Simulation summary

FeCoNi6 [Fm-3m] was studied in DFT-PBEsol, where its volume equals 11 Å³/atom.